## ZrPtS4 in P2/m, -1% uniaxial strain along [001]
PET-OMat-S+D3(BJ) (machine-learned potential) results
energy relative to the unstrained cell: 0.609 meV/atom
uniaxial stress, positive in tension: -1.004 GPa

## AgCuCoSn in Pmmm, #47, +4.5% shear strain between [010] and [100]
PET-OMAD-S (machine-learned potential) results
energy relative to the unstrained cell: 7.727 meV/atom
shear stress: 3.856 GPa

## Ca4Ag3Ge in R-3m, #166, +0.8% uniaxial strain along [11-20]
SevenNet-l3i5 (machine-learned potential) results
energy relative to the unstrained cell: 0.249 meV/atom
uniaxial stress, positive in tension: 0.392 GPa

## Au2Ag6Bi in Immm, #71, +0.75% shear strain between [100] and [001]
GGA-PBEsol results
energy relative to the unstrained cell: 0.148 meV/atom
shear stress: 0.344 GPa

## Sc4PtNi2Al in R-3m, #166, -1.5% biaxial strain in the (0001) plane
PET-OMAD-S (machine-learned potential) results
energy relative to the unstrained cell: 4.737 meV/atom
mean in-plane stress, positive in tension: -3.051 GPa

## BaSrRu2O6 in Imm2, #44, +0.75% uniaxial strain along [001]
PET-OMat-S (machine-learned potential) results
energy relative to the unstrained cell: 0.448 meV/atom
uniaxial stress, positive in tension: 1.471 GPa

## In2Si2O7 in C2/m, -4.5% biaxial strain in the (010) plane, other dimensions held
GGA-PBEsol results
energy relative to the unstrained cell: 65.72 meV/atom
mean in-plane stress, positive in tension: -20.70 GPa

## beta-Cr2N in P-31m, #162, +3% uniaxial strain along [1-100], other dimensions held
PET-OMat-S (machine-learned potential) results
energy relative to the unstrained cell: 9.071 meV/atom
uniaxial stress, positive in tension: 9.645 GPa